DFT results

orthorhombic Ge3 Se1 Sn2 Te4 (Imm2)
functional: DFT-HSE06
calculated bandgap energy: 0.26 eV